| Compound | System | Method | Remark | Result |
|---|---|---|---|---|
| SiH₄ adsorbate on clean α-quartz SiO₂(0001), siloxane-terminated | adsorbed without dissociation, 0.70/nm² | r2SCAN+rVV10 | - | shortest nonbonded distance from adsorbate Si to surface O 3.21 Å; largest change in Si-H bond length on adsorption 0.002 Å |
| SiH₄/α-MoO₃(010) adsorption system, bare surface | adsorbed without dissociation, 0.77/nm² | r2SCAN+rVV10 | at best metastable, as a reacted form is lower in r2SCAN+rVV10 | shortest nonbonded distance from adsorbate Si to surface O 3.20 Å; largest change in Si-H bond length on adsorption 0.003 Å |
| Si₂H₆ on a Si(100)-(2×1) slab whose dimers each hold one OH and one H, with all OH on the same side of the row | adsorbed without dissociation, 0.85/nm² | r2SCAN+rVV10 | at best metastable, as a reacted form is lower in r2SCAN+rVV10 | shortest nonbonded distance from adsorbate Si to surface O 2.96 Å; largest change in Si-Si bond length on adsorption 0.007 Å; largest change in Si-H bond length on adsorption 0.007 Å |